Simulation summary

crystal	symmetry	case	method	remark	result
reaction (CH3)2NNH2* → N(CH3)2* + NH2* on Ru(0001) precovered with 1.3 dmbd per nm²	-	1.59 nm² cell, dmbd: 2,3-dimethylbutadiene	r2SCAN+rVV10//rev-vdW-DF2	the same calculation in rev-vdW-DF2 missed its lab check on clean surfaces' barriers	activation barrier from the adsorbed reactant 0.42 eV
uncovered (110) face of tungsten	-	surface W atom (bonded to 10 W, and to S of the adsorbate; level with the adsorbate-free surface's top heavy atom; one of 3 alike) beside reacted SOCl2 (split into S (on W), O (on W) and 2 × Cl (on W)), adsorption density 0.88 nm⁻²	PBEsol ΔSCF on r2SCAN+rVV10 geometries	its lab check passed, but had no case like this; other products may be lower	core-level W 4f7/2 binding energy (from the Fermi level, calibrated to one measured line) 31.26 eV; core-level W 4f7/2 binding-energy shift (relative to the substrate's own line) -0.13 eV
layered hexagonal (held flat) BeO with Mg on 16.7% of the cation sites	-	stress-free, one quasi-random Be40Mg8O48 cell	LDA	not checked against measurements	lattice constant a 2.807 Å; lattice constant c 4.556 Å
short-circuited CoSi2(001)/HfO2(001)/CoSi2(001) capacitor with a ferroelectric Pca2_1 film and Co-terminated electrodes	-	8 cation layers thick, fluorite-type CoSi2 strained to match the film, abrupt interfaces, single domain, polarization relative to cubic fluorite	r2SCAN+rVV10	the same calculation in HSE06 missed its lab check; the electrode is strained by up to 5.6%	hole barrier (interface that the polarization points toward) 1.61 eV
α-cristobalite SiO2(101) with 4.9 single silanols per nm²	-	gain peak (mostly the O-H stretch of hydrogen-bonded OH bonded to Si) in the infrared difference spectrum (after less before, reacting groups only, field normal to the surface, 20 cm-1 line width) of the step O-H* + HfCp(NMe2)3 → O-Hf(NMe2)3* + CpH, 1.6 nm² cell	r2SCAN+rVV10	such values missed their lab check in r2SCAN+rVV10; the product may have lower forms	harmonic wavenumber 2592 cm-1
a-InZnO (In:Zn = 1:3)	-	nearest metal to an H on metal at an O vacancy holding two H (charge +2)	LAK ΔSCF on r2SCAN geometries	not checked against measurements; a learned potential made the glass; without the cell's charged background, about 0.2 eV higher per unit of positive charge	core-level Zn 2p binding-energy shift (relative to its element's mean in the defect-free film, mean over 5 sites where that is Zn) 0.52 eV; core-level Zn 2p binding-energy shift (relative to its element's mean in the defect-free film, lowest of 5 sites where that is Zn) 0.23 eV; core-level Zn 2p binding-energy shift (relative to its element's mean in the defect-free film, highest of 5 sites where that is Zn) 0.91 eV
Al2Sc	Fd-3m	free-standing [110] nanowire (d = 0.46 nm), longitudinal transport at 300 K, one 5-atom Al3Sc2 unit per period	r2SCAN	not checked against measurements; magnetic here, unlike the bulk, perhaps spuriously; gapped, so only thermal carriers conduct and the value is very unsure; a lower magnetic state may have been missed	ballistic conductance 0.0027 G₀; ballistic conductance per cross-sectional area 0.0013 ×10¹⁵ S/m²; ratio to the bulk's ballistic conductance per area 0.0023; ratio to the bulk's conductivity (at the same constant relaxation time) 0.0008
alpha-alumina	-	substitutional cobalt on the aluminum site, net magnetization 2 μB (q = 0), 3 μB (q = -1), metastable geometry for q = 0	HSE06	a lower electronic state was found; such barriers missed their lab check, and real ones can be far lower	Marcus capture barrier (hole capture at charge -1) 0.28 eV
aqueous conversion of [Ir(C2H7NO)(H2O)4]³⁺ (octahedral, singlet, ligand bound by 1 alcohol OH and 1 amine N, protonated at coordinated alcohol O) to [Ir(C2H7NO)(H2O)5]³⁺ (octahedral, singlet, ligand bound by 1 amine N, protonated at alcohol O)	-	balanced by liquid water; ligand, in any protonation state: ethanolamine	r2SCAN-D4/SMD//B3LYP-D4 with no outer waters	not checked against measurements	standard Gibbs energy change at 25 °C 12.3 kJ/mol
gas-phase dissociation Y(NH2)(NEtMe)2 → Y(NH2)(NEtMe) + NEtMe	-	-	ωB97M-V//ωB97X-D3(BJ)	not checked against measurements	bond dissociation energy at 0 K 3.59 eV
monoclinic ZrO2	P21/c	Sc on Zr's site next to Ta on Zr's site, in its lowest form at each charge	DD-r2SCAN	the supercell may bias an open shell's anisotropy; not checked against measurements	lowest principal value of the elastic dipole (positive if it expands the crystal) (charge +1, Fermi level at the valence band top) -11.1 eV; middle principal value of the elastic dipole (positive if it expands the crystal) (charge +1, Fermi level at the valence band top) -6.3 eV; highest principal value of the elastic dipole (positive if it expands the crystal) (charge +1, Fermi level at the valence band top) -3.8 eV
a-InGaO (In:Ga = 2:1)	-	In atom (bonded to 6 O; 2.98 Å from the defect) at interstitial H (charge +1; as a hydroxyl; nearest metals In at 2.4 Å, In at 2.4 Å, In at 2.7 Å, Ga at 2.7 Å and Ga at 2.9 Å)	r2SCAN	such values missed their lab check, which had only other elements; a learned potential made the glass	quadrupole coupling C_Q of ¹¹⁵In 123 MHz; field-gradient asymmetry η 0.35
the aqueous cleavage of the Si-O bond of Si(OSiH3)(OH)2-OSiH3 (a cluster model of SiO2) by OH⁻	-	1 further explicit water, etchant at 1 mol/L, associative path	DLPNO-CCSD(T)/CBS//B3LYP-D4 plus ωB97M-V/SMD solvation	this method missed its lab check; with so few waters the separated reactants lie too high, so the etchant seems too reactive	Gibbs energy of the reactant complex relative to the separated reactants (25 °C) -30.9 kJ/mol; Gibbs energy of the first transition state relative to the separated reactants (Si-O forms and H transfer, 25 °C) 25.6 kJ/mol; Gibbs energy of the intermediate relative to the separated reactants (adduct, 25 °C) -28.1 kJ/mol; Gibbs energy of the second transition state relative to the separated reactants (Si-O breaks, 25 °C) 1.5 kJ/mol; Gibbs energy of the product complex relative to the separated reactants (25 °C) -28.5 kJ/mol
gas-phase dissociative ionization e⁻ + Co(tBu-dad)2 → Co(tBu-dad)⁺ + tBu-dad + 2 e⁻	-	tBu-dad: 1,4-di-tert-butyl-1,4-diazabutadiene	B2GP-PLYP-D3(BJ)//ωB97X-D3(BJ)	not checked against measurements	thermochemical threshold energy at 0 K 8.20 eV
amorphous Al2O3 with one added Ta atom	-	net charge +4, mean of per-cell minimum-energy sites	r2SCAN	a learned potential made the glass	Bader charge of Ta 2.55 e; net spin moment 1 μB
a shorted capacitor of polar (Pca21) Hf0.5Zr0.5O2 (001) between W(110) electrodes	-	8 cation planes thick, ordered alloy, bcc W strained to fit the film, abrupt single-domain model, polarization counted from cubic fluorite, polarized from bottom to top, with one added H atom between cation planes 6 and 7 from the bottom, one per 79 Å², neutral cell	r2SCAN+rVV10	not checked against measurements	formation energy of the added H (relative to H2 at 0 K, uncorrected) 0.90 eV; number of electrons that the defect gives the bottom electrode's own atoms (Bader) 0.07; number of electrons that the defect gives the top electrode's own atoms (Bader) 0.13; Bader charge of the added H 0.59 e
bilayer of α-In2Se3-type Al2Te3 (fourfold side down) in AbBcA BcCaB stacking	-	site order: bottom to top, uppercase = anion	optB86b-vdW	not checked against measurements; rough, as the gap is nearly or fully closed; sensitive to the choice of valence shells	interlayer spacing between the facing atomic planes 3.391 Å
a-GaZnO (Ga:Zn = 1:1)	-	Zn atom (bonded to 4 O; to 5 O without the defect; 2.42 Å from the defect) at interstitial H (charge -1; as H on metal; nearest metals Zn at 1.6 Å, Zn at 2.2 Å, Zn at 2.4 Å, Zn at 2.8 Å and Ga at 2.8 Å)	LAK on r2SCAN geometries	such values missed their lab check; a learned potential made the glass; usually not the lowest form at this charge; includes a lasting rearrangement of the glass	quadrupole coupling C_Q of ⁶⁷Zn 36.7 MHz
zinc blende SiGe	-	substitutional chromium on the silicon site, an ordered alloy, charge 0, spin 1, about Td symmetry, nucleus: Ge with 3 Si at 2.39 Å and 1 Cr at 2.48 Å, 2.48 Å from the atom with the most spin, mean of 4 alike	r2SCAN on HSE06 geometries	may be spin-contaminated; the isotropic part lacks core polarization	isotropic ⁷³Ge hyperfine coupling a 30.0 MHz; axial ⁷³Ge hyperfine coupling b (A∥ = a + 2b) 4.35 MHz
amorphous In-Ga-Zn-O (In:Ga:Zn = 1:3:6)	-	Zn atom (with a share of the trapped electrons; neighbours O at 1.95, 2.15 and 2.17 Å; nearest metal Zn at 2.40 Å; 1.77 Å from the defect) at an O vacancy holding one H (charge -1; as H on metal; the missing O was bonded to 4 Zn; nearest metals Zn at 1.6 Å, Zn at 1.8 Å, Zn at 1.8 Å, Zn at 2.3 Å and Zn at 3.1 Å)	LAK on r2SCAN geometries	such values missed their lab check; a learned potential made the glass; metals trap two of the electrons, and in HSE06 such forms are almost never as stable as charge +1	quadrupole coupling C_Q of ⁶⁷Zn -22.1 MHz; field-gradient asymmetry η 0.72
germanium	-	carbon-vacancy complex, q=-2, S=1, approx. Cs, expt. lattice	PBEsol on HSE06 geometries	-	net spin on all the C atoms 0.34 electrons; net spin on all the Ge atoms 1.66 electrons
the reactant complex of the gas-phase protolysis NiClF + HF → NiF2 + HCl	-	triplet	ωB97M-V//ωB97X-D3(BJ)	not checked against measurements	enthalpy at 298 K relative to the separated reactants -55.2 kJ/mol
reaction cyclo[C(CH3)(Si)CHCHCHCH]* → (MeCp)* + Si* on Sc/Si-terminated ScSi(010) (axes c < a < b)	-	-	r2SCAN+rVV10//rev-vdW-DF2	the same calculation in rev-vdW-DF2 missed its lab check	activation barrier from the adsorbed reactant 0.22 eV
adsorbed AlCl3 on θ-CuAl2(101) with mixed Al/Cu termination	-	-	r2SCAN+rVV10//rev-vdW-DF2	the same calculation in rev-vdW-DF2 missed its lab check on binding energies	harmonic free energy of adsorption at 10 Pa (200 °C) -0.56 eV; harmonic free energy of adsorption at 10 Pa (300 °C) -0.33 eV; harmonic free energy of adsorption at 10 Pa (400 °C) -0.09 eV